Computed values

| crystal | space group | method | remark | result |
|---|---|---|---|---|
| Sc₃SbTe₃ | I4₁32, cubic | r2SCAN+rVV10 | - | elastic modulus c11 112 GPa; elastic modulus c12 17.9 GPa; elastic modulus c44 24.3 GPa |
| Sc4Co3Sb4 | Pm | r²SCAN | - | total spin moment M_spin with spin–orbit coupling (SOC) 2.85 μB per formula unit |
| pyrite iridium ditelluride | - | r²SCAN | - | Fermi-level DOS projected onto Ir 5d orbitals (per eV per Ir atom) 0.96; Fermi-level DOS projected onto Te 5s orbitals (per eV per Te atom) 0.10; Fermi-level DOS projected onto Te 5p orbitals (per eV per Te atom) 0.53 |
| C12H20N12Na2NiO18 | P-1 | r2SCAN+rVV10 | - | slope of Eg versus pressure 59.2 meV/GPa; theoretical band gap volume deformation potential -1.65 eV; theoretical derivative of the smallest direct gap with respect to ln V -1.67 eV; hydrostatic bulk modulus 27.8 GPa |
| AcOsAl₄Si₂ | P4/mmm, tetragonal | r²SCAN | - | bulk resistivity times mean free path along the axis where the product is largest 34.0 ×10⁻¹⁶ Ω m² |
| Y6Ag2Al | Immm | r²SCAN | - | N(EF) 0.88 per eV per atom |
| C8H10Br2Cl4N6O2Pd | P-1 | r2SCAN+rVV10 | - | elastic modulus c24 -4.0 GPa; elastic modulus c25 0.7 GPa; elastic modulus c26 12.9 GPa; elastic modulus c34 -7.0 GPa; elastic modulus c35 2.9 GPa; elastic modulus c36 -0.3 GPa |
| YbAl2As2O7 | R32 | r²SCAN | - | effective mass of electrons 1.50 m₀ |
| HfMoSi | Pnma, orthorhombic | r²SCAN | - | occupation n_5d per Hf atom 3.1; normalized first moment of the occupied Hf 5d projected density of states about EF -2.67 eV; occupation n_4d per Mo atom 5.4; normalized first moment of the occupied Mo 4d projected density of states about EF -2.74 eV; occupation n_3p per Si atom 2.9; normalized first moment of the occupied Si 3p projected density of states about EF -3.75 eV |
| MgTaFe₄ | F4̄3m, cubic | r²SCAN | - | intensity reflection coefficient at 450 nm 52 %; intensity reflection coefficient at 550 nm 60 %; intensity reflection coefficient at 633 nm 56 %; intensity reflection coefficient at 650 nm 56 % |
| ordered Hf₁.₅Zr₁.₅In | Pmmm, orthorhombic | r²SCAN | metallic, and in good metals electrons carry most of the heat | Pugh's ductility index (B/G) 1.74; longitudinal speed of sound 4.33 km s⁻¹; shear sound velocity 2.47 km s⁻¹; mean sound velocity vm 2.75 km s⁻¹; Debye temperature 292 K; glass limit of κ_lat 0.66 W m⁻¹ K⁻¹ |
| Co₂F₅ | Cc, monoclinic | r2SCAN+U | - | elastic modulus c46 1.5 GPa |